Crystal & Symmetry & Case & Method & Result \\
\hline
ZrPtNi4 & F-43m, No. 216 & at 2.5 GPa & r2SCAN+SOC & DOS within ~0.2 eV of EF 0.925 states/eV per atom \\
NaPdO6Br & P312, No. 149 & - & SevenNet-0+D3(BJ) (machine-learned potential) & ΔEf -0.28 eV atom⁻¹ \\